| Crystal | Symmetry | Method | Result |
|---|---|---|---|
| PrAs | P4/mmm | r²SCAN+rVV10 | dNN(Pr–As) 3.20 angstrom |
| PaGa2SrI8 | No. 10 | r²SCAN+rVV10 | dNN(Pa–I) 2.99 angstrom; dNN(Ga–I) 3.06 angstrom; dNN(Sr–I) 3.23 angstrom |
| SrPd3Al2 | P6/mmm | r²SCAN | dNN(Pd–Al) 2.56 angstrom; dNN(Sr–Al) 3.30 angstrom |
| RuTmSi | No. 62 | r²SCAN | dNN(Ru–Si) 2.44 angstrom; dNN(Tm–Ru) 2.89 angstrom |
| LiNa2As | No. 194 | r²SCAN | dNN(Li–As) 2.70 angstrom; distance between nearest sodium atoms 2.99 angstrom |
| LiV2O7P | No. 4 | r²SCAN+U | dNN(P–O) 1.52 angstrom; dNN(V–O) 1.72 angstrom; dNN(Li–O) 1.90 angstrom |
| Ga10NiCe2 | No. 139 | r²SCAN | distance between nearest gallium atoms 2.41 angstrom; dNN(Ni–Ga) 2.50 angstrom; dNN(Ce–Ga) 3.21 angstrom |
| Fr3La(PO4)2 | P-3m1 | r²SCAN | dNN(P–O) 1.52 angstrom; dNN(La–O) 2.41 angstrom; dNN(Fr–O) 3.01 angstrom |
| Ir4Ba3Ge4 | No. 217 | r²SCAN | dNN(Ir–Ge) 2.49 angstrom; dNN(Ba–Ge) 3.22 angstrom |
| RhHf6Se2 | No. 189 | r²SCAN | dNN(Hf–Rh) 2.61 angstrom; dNN(Hf–Se) 2.85 angstrom |
| ZrYP2 | No. 123 | r²SCAN | dNN(Y–P) 2.73 angstrom; dNN(Zr–P) 2.73 angstrom |
| CeCa2S4 | No. 55 | r²SCAN | dNN(Ce–S) 2.68 angstrom; dNN(Ca–S) 2.86 angstrom |
| Zn2NiMg2 | No. 72 | r²SCAN | dNN(Ni–Zn) 2.43 angstrom; dNN(Mg–Ni) 2.60 angstrom |
| InCuAu2 | No. 119 | r²SCAN | dNN(Au–Cu) 2.84 angstrom; dNN(Au–In) 2.84 angstrom |
| CuCaBaF7 | No. 14 | r²SCAN | dNN(Cu–F) 1.87 angstrom; dNN(Ca–F) 2.18 angstrom; dNN(Ba–F) 2.58 angstrom |
| Zr3Ti2 | C2/c | r²SCAN | dNN(Zr–Ti) 2.97 angstrom |
| inverse Heusler GaMnFe2 | - | r²SCAN | dNN(Fe–Ga) 2.54 angstrom; dNN(Fe–Mn) 2.54 angstrom |
| Al2Cu5Te7 | No. 5 | r²SCAN+rVV10 | dNN(Cu–Te) 2.53 angstrom; dNN(Al–Te) 2.62 angstrom |
| AlMn4Ta | No. 216 | r²SCAN | distance between nearest manganese atoms 2.39 angstrom; dNN(Mn–Al) 2.83 angstrom; dNN(Ta–Mn) 2.83 angstrom |
| AgRb2Cl7 | No. 12 | r²SCAN+rVV10 | distance between nearest chlorine atoms 2.29 angstrom; dNN(Ag–Cl) 2.32 angstrom; dNN(Rb–Cl) 3.34 angstrom |
| TlBiCdTe3 | P21/m | r²SCAN+rVV10 | dNN(Cd–Te) 2.82 angstrom; dNN(Bi–Te) 2.98 angstrom; dNN(Tl–Te) 3.38 angstrom |
| Ru2BiLuO7 | No. 74 | r²SCAN | dNN(Ru–O) 1.98 angstrom; dNN(Lu–O) 2.15 angstrom; dNN(Bi–O) 2.27 angstrom |
| AlGaZnSc | No. 47 | r²SCAN | dNN(Sc–Ga) 2.85 angstrom; dNN(Zn–Al) 2.85 angstrom |
| PuInTl2Cl8 | No. 10 | r²SCAN+rVV10 | dNN(In–Cl) 2.42 angstrom; dNN(Pu–Cl) 2.68 angstrom; dNN(Tl–Cl) 3.08 angstrom |